| Formula | Symmetry | Theory | Result |
|---|---|---|---|
| CsLiNbCl6 | P-31c, No. 163 | r2SCAN+rVV10 | electrons per atom (filled shells, Cs 5p) 6.0; band centre from the valence band top (filled shells, Cs 5p) -8.36 eV; electrons per atom (filled shells, Nb 4d) 3.5; electrons per atom (filled shells, Cl 3p) 5.5; band centre from the valence band top (filled shells, Cl 3p) -3.80 eV |
| Sc2PtSn | P21/m | DFT-r2SCAN | electrons per atom (filled shells, Sc 3d) 1.8; band centre from the Fermi level (filled shells, Sc 3d) -2.32 eV; electrons per atom (filled shells, Pt 5d) 8.9; band centre from the Fermi level (filled shells, Pt 5d) -3.92 eV; electrons per atom (filled shells, Sn 5s) 1.5; band centre from the Fermi level (filled shells, Sn 5s) -7.90 eV |
| MgAlC | R-3m | r2SCAN+rVV10 | electrons per atom (filled shells, Al 3p) 1.8; electrons per atom (filled shells, C 2p) 4.0; band centre from the Fermi level (filled shells, C 2p) -4.06 eV |
| UFe6Ga6 | Immm, No. 71 | DFT-r2SCAN | electrons per atom (filled shells, Ga 4s) 1.1; band centre from the Fermi level (filled shells, Ga 4s) -6.60 eV; electrons per atom (filled shells, Ga 4p) 2.3; band centre from the Fermi level (filled shells, Ga 4p) -3.57 eV |
| Ca2FeNb2O8 | C2/c, No. 15 | r2SCAN+U | electrons per atom (filled shells, Fe 3d) 6.1; band centre from the valence band top (filled shells, Fe 3d) -3.34 eV; electrons per atom (filled shells, Nb 4d) 2.5; band centre from the valence band top (filled shells, Nb 4d) -4.98 eV; electrons per atom (filled shells, O 2p) 5.0; band centre from the valence band top (filled shells, O 2p) -3.61 eV |
| Ti2Nb4C3S3 | C2/c | DFT-r2SCAN | electrons per atom (filled shells, Ti 3d) 2.8; band centre from the Fermi level (filled shells, Ti 3d) -3.37 eV; electrons per atom (filled shells, Nb 4d) 4.1; band centre from the Fermi level (filled shells, Nb 4d) -4.03 eV; electrons per atom (filled shells, C 2p) 3.3; band centre from the Fermi level (filled shells, C 2p) -4.52 eV |
| BaYVO4 | Pnma | r2SCAN+U | electrons per atom (filled shells, O 2p) 5.0; band centre from the valence band top (filled shells, O 2p) -3.90 eV |
| Y3Cu9Zn2 | Immm | DFT-r2SCAN | electrons per atom (filled shells, Y 4d) 2.4; band centre from the Fermi level (filled shells, Y 4d) -2.50 eV; electrons per atom (filled shells, Cu 3d) 9.7; band centre from the Fermi level (filled shells, Cu 3d) -3.18 eV; electrons per atom (filled shells, Zn 3d) 10; band centre from the Fermi level (filled shells, Zn 3d) -7.52 eV |
| Ca5Ga2Al3Sn | P-6m2 | DFT-r2SCAN | electrons per atom (filled shells, Ga 4s) 1.4; band centre from the Fermi level (filled shells, Ga 4s) -5.79 eV; electrons per atom (filled shells, Ga 4p) 3.0; band centre from the Fermi level (filled shells, Ga 4p) -2.03 eV; electrons per atom (filled shells, Al 3p) 2.5; band centre from the Fermi level (filled shells, Al 3p) -3.16 eV |
| Ta2WTe4Se2 | P3m1, No. 156 | r2SCAN+rVV10 | electrons per atom (filled shells, Ta 5d) 4.1; band centre from the Fermi level (filled shells, Ta 5d) -2.33 eV; electrons per atom (filled shells, W 5d) 4.9; band centre from the Fermi level (filled shells, W 5d) -3.24 eV; electrons per atom (filled shells, Te 5s) 1.8; band centre from the Fermi level (filled shells, Te 5s) -11.13 eV |
| Na2AsS3 | C2/m, No. 12 | DFT-r2SCAN | electrons per atom (filled shells, As 4s) 1.4; band centre from the valence band top (filled shells, As 4s) -12.28 eV; electrons per atom (filled shells, As 4p) 2.8; electrons per atom (filled shells, S 3p) 4.8; band centre from the valence band top (filled shells, S 3p) -1.62 eV |
| Ni7GaSb2 | I4/mmm, No. 139 | DFT-r2SCAN | electrons per atom (filled shells, Sb 5s) 1.6; band centre from the Fermi level (filled shells, Sb 5s) -10.35 eV; electrons per atom (filled shells, Sb 5p) 3.6; band centre from the Fermi level (filled shells, Sb 5p) -4.23 eV |